DFT results

When gaseous Mo(CO)5(PF3)⁻ (doublet, anion of: pentacarbonyl(trifluorophosphine)molybdenum) is calculated with ωB97X-D3(BJ), the largest angle subtended at Mo by C and P is 171 deg.
We ran B2GP-PLYP-D3(BJ)//ωB97X-D3(BJ) on the electron-induced heterolytic cleavage MoCl5 → MoCl4⁺ + Cl⁻ in the gas phase (remark: not checked against measurements) and found that its thermochemical onset at 0 K is 7.11 eV.
We ran HSE06 on r²SCAN geometries on an O atom (neighbours Ga at 1.83 Å (which has 3 O), In at 2.10 Å (6 O), In at 2.21 Å (5 O); 3.01 Å from the defect) at an O vacancy (charge +1; the missing O was bonded to 2 In, 1 Ga and 1 Zn; nearest metals Ga at 1.6 Å, In at 2.2 Å, In at 2.3 Å, Zn at 2.6 Å and Ga at 3.2 Å) in amorphous In-Ga-Zn-O (In:Ga:Zn = 3:1:1) (remark: not checked against measurements; a learned potential made the glass; the structure isn't a minimum in HSE06; it may ionize in a larger cell; this form is never the stable one in HSE06) and found that its ¹⁷O isotropic hyperfine coupling constant is -45.5 MHz, its smallest-magnitude ¹⁷O A-tensor principal component is -36.8 MHz, its principal value of A(¹⁷O) with the second-largest magnitude is -37.1 MHz and its ¹⁷O hyperfine principal value (largest in magnitude) is -62.7 MHz.
When a vacancy of N next to a vacancy of Si in β-Si3N4 (P63/m) (charge 0, spin 1/2, on the N site with 3 Si at a mean 1.73 Å, about Cs symmetry, nucleus: Si with 4 N at 1.70 to 1.77 Å, 3.41 Å from the atom with the most spin, mean of 2 alike) is calculated with PBEsol on HSE06 geometries (remark: the isotropic part lacks core polarization), the isotropic HFCC of ²⁹Si is 2.18 MHz and the anisotropic part b of the silicon-29 hyperfine interaction (where A∥ = a + 2b) is -0.29 MHz.
When the gas-phase dissociative ionization e⁻ + Si(OH)(OtBu)2 → Si(OtBu)2⁺ + OH + 2 e⁻ is calculated with B2GP-PLYP-D3(BJ)//ωB97X-D3(BJ) (remark: not checked against measurements), the thermochemical onset at 0 K is 11.22 eV.
When the dissociation of adsorbed CH3N(CH3)CH2CHN(CH3)CH3 into adsorbed CH3N(CH3)CH2CN(CH3)CH3 and H on Ni(111) is calculated with harmonic transition-state theory on r²SCAN+rVV10//rev-vdW-DF2 (remark: the same calculation in rev-vdW-DF2 missed its lab check on barriers), the log10 k_fwd (s⁻¹) at 200 °C is 9.8, the log10 k_fwd (s⁻¹) at 300 °C is 10.5, the log10 k_fwd (s⁻¹) at 400 °C is 10.9 and the lg(k_rev/s⁻¹) at 300 °C, site-normalised, unit coverages is 6.7.
We ran transition-state theory on optB88-vdW//r²SCAN+rVV10 on HfCl4 adsorbed on TiN(111), with a full layer of O in the places of the next N, and H on one O in three (0.93 nm² cell, gas at 10 Pa) (remark: not checked against measurements; includes a surface proton's move) and found that its log10 θ_mol,eq (fractional, non-reactive) at 250 °C is -1.5.
When the band of the Si-H stretch of SiH3 bonded to Si (the higher in wavenumber of 2 such; one mode per cell) at the reacting site after the step Si2H6(g) → Si2H5* + H* (at the two atoms of one dimer (bare Si and bare Si)) on clean Si0.25Ge0.75(001)-2×1 (supercell cross-section 2.5 nm²) is calculated with rev-vdW-DF2 (remark: not checked against measurements; the product may have lower forms), the surface-normal component of the infrared intensity per cell is 4.6 km/mol.
When an unsupported (101) nanosheet comprising 8 cationic layers of orthorhombic Pca21-Hf0.5Zr0.5O2 (c as the polar axis, Hf layers alternating with Zr layers, 37 Å² surface cell with 1 H⁺ bound to the negative side and 1 OH⁻ to the positive side) is calculated with r²SCAN+rVV10 (remark: not checked against measurements), the average Bader charge on the cations of cation plane 1, counting from the surface with positive polarization charge is 2.61 e, the average Bader charge on the cations of cation plane 2, counting from the surface with positive polarization charge is 2.65 e, the average Bader charge on the cations of cation plane 3, counting from the surface with positive polarization charge is 2.67 e, the average Bader charge on the cations of cation plane 4, counting from the surface with positive polarization charge is 2.67 e, the average Bader charge on the cations of cation plane 5, counting from the surface with positive polarization charge is 2.67 e and the average Bader charge on the cations of cation plane 6, counting from the surface with positive polarization charge is 2.67 e.
We ran DFT (r2SCAN) on wurtzite Al0.67Sc0.33N doped with 8.33% La on the cation sites ((0001) film, -2% biaxial strain, one Al28Sc16La4N48 SQS) (remark: not checked against measurements) and found that its unit-cell edge length a is 3.267 Å and its c lattice parameter is 5.223 Å.
We ran rev-vdW-DF2//r²SCAN+rVV10 on the reaction AlMe3 → AlMe2* + Me* (AlMe3 = trimethylaluminium) on non-crystalline HfO2 with 6.7 surface OH groups per square nanometer (simulation cell cross-section 1.19 nm²) (remark: r2SCAN+rVV10 missed its lab check on barriers; one patch of a glass that a learned potential made) and found that its reaction barrier from the adsorbed state is 0.58 eV and its apparent barrier (transition state vs. separated reactants) is -0.79 eV.
We ran DFT (r2SCAN) on phosphorus hopping between interstitial positions in ruthenium (No. 194) (top of the minimum-energy path for diffusion along [001], 3 Ru in the first coordination shell of P) and found that its P Bader charge is 0.60 e and its P Bader volume is 8.9 Å³.
We ran scalar-relativistic MP2 on an isolated pair of neutral Ar atoms (lowest electronic state found, relative to the separate atoms) (remark: the same calculation in r2SCAN missed its lab check on noble gases' repulsion below 80 eV) and found that its pair interaction energy at an interatomic distance of 0.5 Å is 782.6 eV, its pair interaction energy at an interatomic distance of 0.6 Å is 483.9 eV, its pair interaction energy at an interatomic distance of 0.7 Å is 322.8 eV, its pair interaction energy at an interatomic distance of 0.8 Å is 216.0 eV, its pair interaction energy at an interatomic distance of 0.9 Å is 143.4 eV and its pair interaction energy at an interatomic distance of 1.1 Å is 64.85 eV.
We ran r²SCAN ΔSCF on an In atom (with a share of the trapped electrons; neighbours O at 2.13, 2.18, 2.25 and 2.30 Å; nearest metal In at 2.84 Å; 4.41 Å from the defect) at interstitial H (charge -1; as a hydroxyl; nearest metals In at 2.4 Å, In at 2.5 Å, In at 2.8 Å, In at 2.9 Å and In at 2.9 Å) in amorphous In-Ga-Zn-O (In:Ga:Zn = 4:1:1) (remark: not checked against measurements; a learned potential made the glass; it may ionize in a larger cell; metals trap two of the electrons, and in HSE06 such forms are almost never as stable as charge +1; includes a lasting rearrangement of the glass; without the cell's charged background, about 0.2 eV higher per unit of positive charge) and found that its In 3d XPS binding energy shift vs. the mean over In atoms in the defect-free film is -0.24 eV.
When the reaction Ru(tmm)(CO)3 → Ru(tmm)(CO)2* + CO (Ru(tmm)(CO)3 = tricarbonyl(trimethylenemethane)ruthenium) at a full inhibitor layer of 1,3-dimethylimidazol-2-ylidene (bound by IMe + H* → C5H9N2*; 0.7 per nm²) on non-crystalline SiO2 with 4.1 surface OH groups per square nanometer (1.45 nm² supercell, gas pressure 10 Pa) is calculated with transition-state theory on HSE06-D3(BJ)//r²SCAN+rVV10 (remark: not checked against measurements; from a constrained structure, not a true saddle; one patch of a glass that a learned potential made; the slab has a lower form; with estimated vibrations), the log10 of the net rate per site in s⁻¹ at 150 °C, ignoring competing reactions is -14.1, the log10 of the net rate per site in s⁻¹ at 250 °C, ignoring competing reactions is -11.8 and the log10 of the net rate per site in s⁻¹ at 350 °C, ignoring competing reactions is -10.1.
We ran LAK + Landauer transport on the Σ13 (111) twist grain boundary in fcc Cu (remark: the same calculation in r2SCAN missed its lab check) and found that its areal resistance is 0.117 fΩ m², its average electron reflection coefficient is 11.5 % and its G/A (Landauer) is 0.9864 ×10¹⁵ S/m².
We ran r²SCAN+rVV10 on a single Mo adatom on Al(111) (remark: functionals disagree on its spin) and found that its shortest distance to an Al atom at the transition state of the lowest-barrier hop is 2.59 Å, its height above the topmost atom of the clean surface at the saddle point of the lowest-barrier hop is 1.95 Å and its unsigned Hirshfeld spin moment of the adatom in the transition state for the easiest hop is 3.48 Bohr magnetons.
We ran ωB97M-V without VV10//ωB97X-D3(BJ) on gaseous AlMe2(acac) (name: (acetylacetonato)dimethylaluminium) (remark: not checked against measurements) and found that its average static electronic dipole polarizability is 17.8 Å³.
We ran rev-vdW-DF2 on O-doped ferromagnetic Co(0001) (one Co site substituted, 4.0 Å below the surface) (O moves off-site on relaxation) (remark: this method missed its lab check on pure metals) and found that its substitutional formation energy (O from H2O(g) − H2(g), Co to ferromagnetic solid Co) is 3.04 eV.
We ran PBE0-D3(BJ)/SMD//B3LYP-D4 with no outer waters on the aqueous equilibrium [TaO(OH)4(H2O)]⁻ + H3PO4 ⇌ [Ta(HPO4)(OH)4(H2O)]⁻ + H2O (ligand, in any protonation state: phosphate) (remark: not checked against measurements, and ωB97M-V/SMD's mean absolute error on binding constants is 8.1 log units) and found that its log10 equilibrium constant (25 °C) is 13.6.
We ran DFT (r2SCAN) on an O atom (bonded to 2 In and 2 Ga at 1.93 to 2.26 Å) in amorphous In-Ga oxide (In:Ga = 1:2) (defect-free, quenched sample 2) (remark: such values missed their lab check; a learned potential made the glass) and found that its C_Q(¹⁷O) is 2.18 MHz and its quadrupolar asymmetry is 0.44.
When AlMeCl2 adsorbed on bare NiSi(010), in the setting Pnma, whose b is the shortest axis (coverage 0.89 per nm², reacted: split into AlCl2 (on Ni and Si) and CH3 (on Si), 1 Al-C bond opened) is calculated with r²SCAN+rVV10 (remark: not checked against measurements; the thin slab distorts; counts from the monomer, though the vapour can be largely dimers; the surface is metastable, as it has a lower form; other products may be lower), the reactive chemisorption energy, gas-phase reference (negative = exothermic) is -2.49 eV.
We ran r²SCAN+rVV10//rev-vdW-DF2 on the reaction TiF* + H* → Ti* + HF* on Si-terminated C49-TiSi2(021) (axes a < c < b) (remark: this method puts whole depositions too far uphill) and found that its reaction energy relative to isolated adsorbed species, without coadsorbate interactions is 2.56 eV.
We ran B2GP-PLYP-D3(BJ)//ωB97X-D3(BJ) on the gas-phase dissociation MoCp2(OH)2 → MoCp2(OH) + OH (remark: not checked against measurements) and found that its bond dissociation energy at 0 K is 3.07 eV.